Computed values

[RPBE-D3//r2SCAN+rVV10] ZrCp(NMe2)3 adsorbed on fluorinated bixbyite Y2O3(111), with 3.1 bridging F per nm², molecularly adsorbed at 0.52 per nm² (remark: not checked against measurements): binding energy to the surface (negative if bound) = -1.56 eV